{"formula": "hydroxylated α-cristobalite SiO2(101) (4.9 OH/nm², single silanols)", "case": "etch step (*CH2)(*O)2SiF + H(g) → (*CH2)(*O)SiHF + *O• (H• breaking the Si-O back bond, from the Si side; CH2 in place of one of the site's O neighbours), 1.63 nm² cell", "xc": "r2SCAN+rVV10", "remark": "not checked against measurements", "adsorption energy ΔE_ads of the unreacted species (more negative = more strongly bound) [eV]": -0.09, "product energy minus the sum of the isolated reactant energies [eV]": 1.96, "reaction energy ΔE at the best site identified (product minus isolated reactants) [eV]": 1.89}